Computed values

At the binary-encounter-Bethe (BEB) theory on G0W0 levels//ωB97X-D3(BJ) level, gaseous CH2FCH=CH2 (name: 3-fluoropropene) (remark: not checked against measurements) shows a total electron-impact ionization cross section Q_ion(100 eV) of 8.56 Å², a total electron-impact ionization cross section Q_ion(200 eV) of 7.09 Å², a total electron-impact ionization cross section Q_ion(500 eV) of 4.31 Å² and a total electron-impact ionization cross section Q_ion(1000 eV) of 2.65 Å².
At the binary-encounter-Bethe (BEB) theory on G0W0 levels//ωB97X-D3(BJ) level, gaseous GeCl3(OCH2CF3) (name: trichloro(2,2,2-trifluoroethoxy)germane) (remark: not checked against measurements) shows a total electron-impact ionization cross section Q_ion(100 eV) of 20.5 Å², a total electron-impact ionization cross section Q_ion(200 eV) of 17.0 Å², a total electron-impact ionization cross section Q_ion(500 eV) of 10.4 Å² and a total electron-impact ionization cross section Q_ion(1000 eV) of 6.40 Å².
According to binary-encounter-Bethe (BEB) theory on G0W0 levels//ωB97X-D3(BJ), gaseous C2F5 (name: pentafluoroethyl radical) (remark: not checked against measurements) has a total electron-impact ionization cross section Q_ion(100 eV) of 8.63 Å², a total electron-impact ionization cross section Q_ion(200 eV) of 8.08 Å², a total electron-impact ionization cross section Q_ion(500 eV) of 5.43 Å² and a total electron-impact ionization cross section Q_ion(1000 eV) of 3.48 Å².
At the binary-encounter-Bethe (BEB) theory on G0W0 levels//ωB97X-D3(BJ) level, gaseous AsF2Br (name: bromodifluoroarsine) (remark: not checked against measurements) shows a total electron-impact ionization cross section Q_ion(100 eV) of 9.21 Å², a total electron-impact ionization cross section Q_ion(200 eV) of 7.57 Å², a total electron-impact ionization cross section Q_ion(500 eV) of 4.60 Å² and a total electron-impact ionization cross section Q_ion(1000 eV) of 2.83 Å².
At the binary-encounter-Bethe (BEB) theory on G0W0 levels//ωB97X-D3(BJ) level, gaseous SnCl3(OiPr) (name: trichloro(isopropoxo)tin) (remark: not checked against measurements) shows a total electron-impact ionization cross section Q_ion(100 eV) of 22.5 Å², a total electron-impact ionization cross section Q_ion(200 eV) of 17.7 Å², a total electron-impact ionization cross section Q_ion(500 eV) of 10.2 Å² and a total electron-impact ionization cross section Q_ion(1000 eV) of 6.16 Å².
According to binary-encounter-Bethe (BEB) theory on G0W0 levels//ωB97X-D3(BJ), gaseous POI (name: iodooxophosphorus) (remark: not checked against measurements) has a total electron-impact ionization cross section Q_ion(100 eV) of 9.34 Å², a total electron-impact ionization cross section Q_ion(200 eV) of 7.14 Å², a total electron-impact ionization cross section Q_ion(500 eV) of 4.07 Å² and a total electron-impact ionization cross section Q_ion(1000 eV) of 2.44 Å².
According to binary-encounter-Bethe (BEB) theory on G0W0 levels//ωB97X-D3(BJ), gaseous MoF2Cl3 (name: trichlorodifluoromolybdenum) (remark: not checked against measurements) has a total electron-impact ionization cross section Q_ion(100 eV) of 16.2 Å², a total electron-impact ionization cross section Q_ion(200 eV) of 13.2 Å², a total electron-impact ionization cross section Q_ion(500 eV) of 7.98 Å² and a total electron-impact ionization cross section Q_ion(1000 eV) of 4.89 Å².
At the binary-encounter-Bethe (BEB) theory on G0W0 levels//ωB97X-D3(BJ) level, gaseous PCl2Br (name: bromodichlorophosphine) (remark: not checked against measurements) shows a total electron-impact ionization cross section Q_ion(100 eV) of 13.5 Å², a total electron-impact ionization cross section Q_ion(200 eV) of 10.2 Å², a total electron-impact ionization cross section Q_ion(500 eV) of 5.72 Å² and a total electron-impact ionization cross section Q_ion(1000 eV) of 3.40 Å².
At the binary-encounter-Bethe (BEB) theory on G0W0 levels//ωB97X-D3(BJ) level, gaseous TeOBr2 (name: dibromooxotellurium) (remark: not checked against measurements) shows a total electron-impact ionization cross section Q_ion(100 eV) of 13.6 Å², a total electron-impact ionization cross section Q_ion(200 eV) of 10.4 Å², a total electron-impact ionization cross section Q_ion(500 eV) of 5.95 Å² and a total electron-impact ionization cross section Q_ion(1000 eV) of 3.56 Å².
At the binary-encounter-Bethe (BEB) theory on G0W0 levels//ωB97X-D3(BJ) level, gaseous WCl5(NCO) (name: pentachloro(isocyanato)tungsten) (remark: not checked against measurements) shows a total electron-impact ionization cross section Q_ion(100 eV) of 25.5 Å², a total electron-impact ionization cross section Q_ion(200 eV) of 20.1 Å², a total electron-impact ionization cross section Q_ion(500 eV) of 11.7 Å² and a total electron-impact ionization cross section Q_ion(1000 eV) of 7.08 Å².
At the binary-encounter-Bethe (BEB) theory on G0W0 levels//ωB97X-D3(BJ) level, gaseous CuCl(PF3) (name: chloro(trifluorophosphine)copper) (remark: not checked against measurements) shows a total electron-impact ionization cross section Q_ion(100 eV) of 12.3 Å², a total electron-impact ionization cross section Q_ion(200 eV) of 11.2 Å², a total electron-impact ionization cross section Q_ion(500 eV) of 7.49 Å² and a total electron-impact ionization cross section Q_ion(1000 eV) of 4.83 Å².
At the binary-encounter-Bethe (BEB) theory on G0W0 levels//ωB97X-D3(BJ) level, gaseous WCl5(NHMe) (name: pentachloro(methylamido)tungsten) (remark: not checked against measurements) shows a total electron-impact ionization cross section Q_ion(100 eV) of 26.9 Å², a total electron-impact ionization cross section Q_ion(200 eV) of 20.8 Å², a total electron-impact ionization cross section Q_ion(500 eV) of 12.0 Å² and a total electron-impact ionization cross section Q_ion(1000 eV) of 7.21 Å².